transition-state theory on r2SCAN+rVV10 run on (0001) face of alpha-quartz SiO2 bearing 9.7 geminal silanols per square nanometer, etch step (*O)2SiF2 + MeOH(g) → (*O)SiF2(OCH3) + *OH (MeOH breaking the Si-O back bond), simulation cell of 1.44 nm² (remark: this method missed its lab check on barriers; a higher saddle may lie on the way) finished: log₁₀[r(1 Torr, 250 °C)/s⁻¹] for reaction from the gas phase (r per free site) = -3.2, log₁₀[r(1 Torr, 600 °C)/s⁻¹] for reaction from the gas phase (r per free site) = -1.4, log10(k/s⁻¹) for barrier crossing from the adsorbed state at 25 °C = -8.3, log10(k/s⁻¹) for barrier crossing from the adsorbed state at 250 °C = 0.1, log10(k/s⁻¹) for barrier crossing from the adsorbed state at 600 °C = 4.6
r²SCAN run on P21/c monoclinic phase of Hf0.5Zr0.5O2 with Ti dopants occupying 6.25% of cation sites, epitaxial constraint: polar phase (001), biaxial strain 0%, orientation of lowest energy for this phase, 1 SQS, Hf15Zr15Ti2O64 (remark: not checked against measurements) finished: one third of the trace of the static dielectric tensor at fixed strain = 20.3, static permittivity normal to the film at fixed strain, with its long axis along the film's normal and its twofold axis in the film's plane = 16.7, average high-frequency dielectric constant ε_∞ = 4.85, lowest principal static dielectric constant at constant strain = 16.2, second-largest principal static permittivity at constant strain = 22.2, highest principal static k value at fixed strain = 22.6
LC-ωPBE-D3(BJ)/SMD//B3LYP-D4 run on silicon nitride wet-etch step in which aqueous H3O⁺ breaks the Si-N bond of the model cluster Si(NH2)2F-NHSiH3 by acid hydrolysis, 1 M etchant, 3 more waters treated explicitly, associative channel (remark: this method missed its lab check; probably overstates the barrier, as another protonated group would leave first; ωB97M-V's Si-N barriers are far below those from measured etch rates) finished: Gibbs free energy barrier at 25 °C (largest rise from the reactants or any preceding minimum) = 31.5 kJ mol⁻¹, base-10 logarithm of the per-bond Eyring rate in s⁻¹ at 25 °C and an etchant concentration of 1 mol L⁻¹ = 7.3
r2SCAN + Boltzmann transport with a constant mean free path run on Heusler LiPd2Ge in Fm-3m, r2SCAN structure (remark: this method missed its lab check; the lattice has imaginary phonons at 295 K in one or more functionals; the bands' parts of the mean Hall coefficient nearly cancel, so unequal scattering could change even its sign) finished: initial slope dρ_H/dB of the ordinary Hall resistivity at 295 K (negative if electron-like) = 0.012 ×10⁻¹⁰ m³/C
r2SCAN+rVV10 run on silicon (100) surface, 2×1 dimer reconstruction, with one hydrogen atom on each dimer atom, dicarbonyl(cyclopentadienyl)(ethyl)ruthenium adsorbed, A = 1.18 nm² per cell (remark: not checked against measurements) finished: E_ads of the molecule (negative = bound) = -0.51 eV
HSE06 on r2SCAN geometries run on non-crystalline InGaZnO4, O atom (bonded to 2 In and 1 Ga; 3.91 Å from the defect) at an O vacancy holding two H (charge 0; as two H on metals; the missing O was bonded to 2 In, 1 Ga and 1 Zn; nearest metals Ga at 2.1 Å, In at 2.2 Å, Zn at 2.3 Å, In at 2.5 Å and Zn at 3.2 Å) (remark: such values missed their lab check; a learned potential made the glass; the sign means little, as η is near 1) finished: C_Q (e²qQ/h) of ¹⁷O = 4.09 MHz
optB88-vdW//rev-vdW-DF2 run on the reaction AlHI* → AlH* + I* on Al/Ni-terminated NiAl(110) (remark: this method puts whole depositions too far uphill) finished: reaction energy for separately adsorbed reactants and products = 0.05 eV
rev-vdW-DF2 run on Ti(C2H4)Cl3 adsorbed on Al-terminated γ-TiAl(110) finished: Bader net charge Q_ads = -2.37 e, Δφ on adsorption at 1.37 nm² per adsorbate = 0.26 eV, maximum harmonic vibrational wavenumber of the adsorbate = 2987 cm⁻¹
HSE06 ΔSCF on r2SCAN geometries run on amorphous In-Ga oxide (In:Ga = 1:2), Ga atom (neighbours O at 1.81, 1.84, 1.86 and 1.91 Å; nearest metal Ga at 2.71 Å; 3.41 Å from the defect) at an O vacancy (charge +2; the missing O was bonded to 1 In and 2 Ga; nearest metals Ga at 2.1 Å, In at 2.1 Å, Ga at 2.2 Å, Ga at 2.6 Å and Ga at 3.4 Å) (remark: not checked against measurements; a learned potential made the glass; includes a lasting rearrangement of the glass; without the cell's charged background, about 0.2 eV higher per unit of positive charge) finished: XPS chemical shift ΔE_b of the Ga 2p level relative to its mean in the defect-free film = 0.44 eV
PBE0-D3(BJ)//ωB97X-D3(BJ) run on gas-phase dissociative electron attachment e⁻ + BH2(NHMe) → BH2⁻ + NHMe (remark: not checked against measurements; a ground state's spin is unsure) finished: thermodynamic threshold (T = 0 K) = 5.34 eV
CCSD(T)//ωB97X-D3(BJ) run on GeF2I + I⁺ + 2e⁻ channel in the electron ionization of gas-phase GeF2I2 (remark: not checked against measurements) finished: thermodynamic threshold (T = 0 K) = 12.80 eV
HSE06 run on wurtzite ZnO in P63mc, B on Zn's site, charge +1 finished: on-site spring constant k_min of boron in the most compliant direction = 21.7 eV/Å², on-site force constant of B along the intermediate principal axis = 21.7 eV/Å², maximum principal value of the onsite force-constant tensor Φ_ii of the boron atom = 22.0 eV/Å²
RPBE//rev-vdW-DF2 run on reaction Mo(Cp)* → Mo* + (Cp)* on Mo(110) precovered with 10.7 O per nm², in-plane cell area 1.12 nm² (remark: this method puts whole depositions too far uphill; the layer rearranges into a higher form than its reference, and a lower one may exist; the layer has a lower arrangement that the search missed) finished: reaction energy for separately adsorbed reactants and products = 1.69 eV
HSE06 on r2SCAN+rVV10 geometries run on a free-standing (001) film of 6 cation layers cut from tetragonal (P42/nmc) HfO2, indexed on a 3.6 × 3.6 × 5.2 Å cell, 1×2 cell, bare (remark: not checked against measurements) finished: bulk energy of the parent phase with respect to monoclinic P21/c bulk = 154.7 meV per cation
B2GP-PLYP-D3(BJ)//ωB97X-D3(BJ) run on e + Zr(SiCl3)Cl3 → SiCl3 + ZrCl3+ + 2e (dissociative ionization, gas phase) (remark: not checked against measurements) finished: thermodynamic threshold (T = 0 K) = 10.41 eV
optB88-vdW//rev-vdW-DF2 run on the reaction MoOBr* → MoBr* + O* on Si-terminated tetragonal MoSi2(112) (remark: this method puts whole depositions too far uphill) finished: reaction energy for separately adsorbed reactants and products = -0.07 eV
PBE0-D3(BJ)//ωB97X-D3(BJ) run on gaseous W(CO)5(NH3), name: amminepentacarbonyltungsten (remark: not checked against measurements) finished: IP_vert = 7.69 eV, adiabatic ionization potential = 7.58 eV, E(neutral) − E(anion) with both at the neutral equilibrium geometry = 0.81 eV, EA_ad = 0.97 eV, vertical electron detachment energy of the anion = 1.05 eV
r2SCAN+rVV10 run on vacuum-separated ZrO2 (011) slab containing 8 cation planes and constructed from the non-centrosymmetric orthorhombic structure (space group Pca2_1), polar axis: c, adsorbed H2O: 5 per face, cell area: 38 Å² (remark: not checked against measurements) finished: d_7,8 (cation layers numbered from the P+ surface) = 1.803 angstrom
ωB97M-V/SMD//B3LYP-D4 run on second transition state in the aqueous cleavage of the In-O bond of In(OH)2(H2O)-OSi(OH)3 (a cluster model of a silicate of In) by HF, 3 further explicit waters, etchant at 1 mol/L, a path on which the metal first binds the new group; at this point: 2 H transfers finished: In-O WBO (bond to leaving group) = 0.27, intrinsic atomic orbital partial charge on the central indium atom = 1.62 e, IAO charge on the leaving O = -0.92 e
r2SCAN+rVV10 on r2SCAN geometries run on an extra Al atom in fluorosilicate glass (SiOF) with 7% F, charge +1, mean over cells (remark: not checked against measurements; the glass is a bond-switching model) finished: migration barrier over 10 Å from the lowest-energy site = 2.52 eV
harmonic transition-state theory on optB88-vdW//rev-vdW-DF2 run on reaction Ru(C2H5)Cp(CO)2* + O* → Ru(C2H5)Cp(CO)* + CO2* on Ru(0001) precovered with 7.5 O per nm², in-plane cell area 1.59 nm² (remark: the same calculation in rev-vdW-DF2 missed its lab check on clean surfaces' barriers; an adsorbed state may be short-lived; the barrier may be too low, as DFT didn't follow the whole path; may be too fast, as any rise to the separated fragments isn't counted) finished: log10 of the forward rate constant in s⁻¹ at 200 °C, per site at unit coverages = -2.4, log10 of the forward rate constant in s⁻¹ at 300 °C, per site at unit coverages = 0.4, log10 of the forward rate constant in s⁻¹ at 400 °C, per site at unit coverages = 2.3
rev-vdW-DF2 run on WOCl4(ads) on W(110) (remark: some starts fell apart, so it may be short-lived) finished: d_min(W_ads-W_surf) = 2.64 angstrom, minimum bond length from adsorbed-species chlorine to surface tungsten = 2.44 angstrom, minimum bond length from adsorbed-species oxygen to surface tungsten = 2.07 angstrom, longest W–Cl bond in the adsorbed species = 2.51 angstrom, W–O bond distance in the adsorbate = 2.09 angstrom
r2SCAN on HSE06 geometries run on MgO, P_O, charge 0, spin 1/2, about D3d symmetry, nucleus: Mg with 5 O at 1.95 to 2.18 Å and 1 P at 2.31 Å, 2.31 Å from the atom with the most spin, mean of 6 alike (remark: the isotropic part lacks core polarization) finished: isotropic HFCC of magnesium-25 = -3.43 MHz, anisotropic ²⁵Mg hyperfine coupling constant b (A∥ = a + 2b) = -0.94 MHz
ωB97M-V without VV10//ωB97X-D3(BJ) run on gaseous Zn(EtCp), name: (ethylcyclopentadienyl)zinc finished: magnitude of the dipole moment = 0.43 D